Simulation summary

Mo(C6H6)2/α-MoO3(010) adsorption system, bare surface, 0.77 intact molecules per nm² by r2SCAN+rVV10 (remark: the gap nearly closes, so it's sensitive to the cell and method; at best metastable, as a reacted form is lower in r2SCAN+rVV10) => shortest non-bonded adsorbate Mo to surface O distance 3.75 Å